{"formula": "orthorhombic Mg3Cd2O5", "sg": "Immm, No. 71", "case": "(010)-oriented surface, film thickness 4.4 Å", "xc": "DFT (PBEsol)", "specific surface energy [J/m²]": 0.78}
{"formula": "rhombohedral CuYOS", "sg": "R3m, No. 160", "case": "(11-20)-oriented surface, film thickness 11.4 Å", "xc": "DFT (PBEsol)", "specific surface energy [J/m²]": 0.97}
{"formula": "trigonal Ge2SiC", "sg": "P3m1, No. 156", "case": "(11-20)-oriented surface, film thickness 3.5 Å", "xc": "PET-OMat-S (machine-learned potential)", "specific surface energy [J/m²]": 0.52}
{"formula": "monoclinic hafnium titanate (HfTiO4)", "sg": "C2/m, No. 12", "case": "(100)-oriented surface, film thickness 12.1 Å", "xc": "r2SCAN meta-GGA", "remark": "doubtful: it includes the strain energy of another functional's geometry", "specific surface energy [J/m²]": 1.00}
{"formula": "tetragonal HfTiC2", "sg": "P4/mmm, No. 123", "case": "(110)-oriented surface, film thickness 8.9 Å", "xc": "DFT (PBEsol)", "specific surface energy [J/m²]": 1.84}
{"formula": "rhombohedral magnesium (Mg)", "sg": "R-3m, No. 166", "case": "(0001)-oriented surface, film thickness 5.2 Å", "xc": "DFT-LDA", "remark": "doubtful: it includes the strain energy of another functional's geometry", "specific surface energy [J/m²]": 0.69, "lab value": "Mg (P63/mmc): mean surface energy = 0.79 J/m²"}
{"formula": "tetragonal RhCo2Pt3", "sg": "P4/mmm, No. 123", "case": "(101)-oriented surface, film thickness 10.6 Å", "xc": "PET-OMat-S (machine-learned potential)", "specific surface energy [J/m²]": 2.13}
{"formula": "monoclinic TiVGeSi3", "sg": "C2, No. 5", "case": "(100)-oriented surface, film thickness 6.2 Å", "xc": "DFT (PBE)", "specific surface energy [J/m²]": 1.75}
{"formula": "tetragonal B2AlN3", "sg": "I-4m2, No. 119", "case": "(100)-oriented surface, film thickness 4.1 Å", "xc": "DFT (PBE)", "specific surface energy [J/m²]": 2.34}
{"formula": "In2GaP3", "sg": "I-4m2", "case": "(100) surface, 8.1 Å film", "xc": "WC", "specific surface energy [J/m²]": 0.73}
{"formula": "C14 ScOs2", "case": "(10-10)-oriented surface, film thickness 8.9 Å", "xc": "r2SCAN meta-GGA", "specific surface energy [J/m²]": 2.65}
{"formula": "trigonal zinc silicon nitride (ZnSiN2)", "sg": "P3m1, No. 156", "case": "(11-20)-oriented surface, film thickness 7.6 Å", "xc": "PET-OMat-S (machine-learned potential)", "specific surface energy [J/m²]": 1.02}
{"formula": "ScTlS2", "sg": "P63/mmc", "case": "(11-20) surface, 9.5 Å film", "xc": "PET-OMAD-S (machine-learned potential)", "specific surface energy [J/m²]": 0.62}
{"formula": "rhombohedral AgTlSe2", "sg": "R3m, No. 160", "case": "(11-20)-oriented surface, film thickness 8.7 Å", "xc": "PBEsol+D3(BJ)", "remark": "doubtful: it includes the strain energy of another functional's geometry", "specific surface energy [J/m²]": 0.52}
{"formula": "FeB-type titanium monosilicide", "case": "(100)-oriented surface, film thickness 16.3 Å", "xc": "DFT (PBEsol)", "remark": "doubtful: it includes the strain energy of another functional's geometry", "specific surface energy [J/m²]": 2.56}
{"formula": "tetragonal YScInN3", "sg": "I4mm, No. 107", "case": "(110)-oriented surface, film thickness 7.0 Å", "xc": "PET-MAD-S 1.6 (machine-learned potential)", "specific surface energy [J/m²]": 1.07}
{"formula": "C14 SrMg2", "case": "(10-10)-oriented surface, film thickness 11.2 Å", "xc": "DFT (PBE)", "specific surface energy [J/m²]": 0.55}
{"formula": "MnFeNi", "sg": "P3m1", "case": "(11-20) surface, 3.6 Å film", "xc": "DFT-LDA", "remark": "doubtful: it includes the strain energy of another functional's geometry", "specific surface energy [J/m²]": 3.74}
{"formula": "fcc copper", "case": "(001)-oriented surface, film thickness 7.3 Å", "xc": "DFT (PBEsol)", "remark": "doubtful: it includes the strain energy of another functional's geometry", "specific surface energy [J/m²]": 1.83, "lab value": "Cu (Fm-3m): mean surface energy = 1.73 J/m²"}
{"formula": "CoNiAl2", "sg": "P4/mmm", "case": "(110) surface, 8.0 Å film", "xc": "DFT (PBEsol)", "specific surface energy [J/m²]": 2.05}
{"formula": "orthorhombic cesium lead bromide", "case": "(010)-oriented surface, film thickness 4.5 Å", "xc": "DFT (PBEsol)", "specific surface energy [J/m²]": 0.13}
{"formula": "cubic AgPdAl2", "sg": "Fm-3m, No. 225", "case": "(110)-oriented surface, film thickness 4.4 Å", "xc": "EAM (force field)", "specific surface energy [J/m²]": 1.06}
{"formula": "fcc nickel", "case": "(111)-oriented surface, film thickness 10.0 Å", "xc": "DFT (PBE)", "remark": "doubtful: it includes the strain energy of another functional's geometry", "specific surface energy [J/m²]": 1.89, "lab value": "Ni (fcc, Fm-3m): mean surface energy = 2.27 J/m² (value for 0 K)"}
{"formula": "orthorhombic Cd3SSe2", "sg": "Immm, No. 71", "case": "(001)-oriented surface, film thickness 17.7 Å", "xc": "PET-MAD-S 1.6 (machine-learned potential)", "specific surface energy [J/m²]": 0.59}
{"formula": "monoclinic RuNi7Si4", "sg": "C2/m, No. 12", "case": "(100)-oriented surface, film thickness 10.1 Å", "xc": "DFT (PBE)", "remark": "doubtful: it includes the strain energy of another functional's geometry", "specific surface energy [J/m²]": 1.89}
{"formula": "Al5P2As3", "sg": "Imm2", "case": "(100) surface, 7.9 Å film", "xc": "PET-OMat-S (machine-learned potential)", "specific surface energy [J/m²]": 0.76}
{"formula": "orthorhombic GaAl2Sb3", "sg": "Imm2, No. 44", "case": "(010)-oriented surface, film thickness 19.6 Å", "xc": "DFT-LDA", "remark": "doubtful: it includes the strain energy of another functional's geometry", "specific surface energy [J/m²]": 0.76}
{"formula": "cubic Mg3Sn", "sg": "Pm-3m, No. 221", "case": "(111)-oriented surface, film thickness 7.7 Å", "xc": "WC", "remark": "doubtful: it includes the strain energy of another functional's geometry", "specific surface energy [J/m²]": 0.60}
{"formula": "hexagonal molybdenum mononitride (MoN)", "sg": "P63/mmc, No. 194", "case": "(10-10)-oriented surface, film thickness 4.9 Å", "xc": "DFT (PBE)", "specific surface energy [J/m²]": 1.81}
{"formula": "permingeatite (Cu3SbSe4)", "case": "(100)-oriented surface, film thickness 11.3 Å", "xc": "r2SCAN meta-GGA", "remark": "doubtful: the cell's symmetry or starting geometry may have kept it from a lower structure", "specific surface energy [J/m²]": 0.78}
{"formula": "trigonal Mg2Zn2S3Se", "sg": "P3m1, No. 156", "case": "(11-20)-oriented surface, film thickness 7.9 Å", "xc": "PET-OMAD-S (machine-learned potential)", "specific surface energy [J/m²]": 0.48}
{"formula": "tetragonal Na3In", "sg": "I4/mmm, No. 139", "case": "(100)-oriented surface, film thickness 4.8 Å", "xc": "MACE-MPA-0 (machine-learned potential)", "specific surface energy [J/m²]": 0.21}